| crystal | space group | method | remark | ΔE$_{mix}$ vs. P-6m2 WN and P-6m2 WP [meV/atom] |
|---|---|---|---|---|
| W$_{3}$PN$_{2}$ | P-62c, No. 190 | RPA@r2SCAN | doubtful: the cell and its end members may not have kept one structure | 277.1 |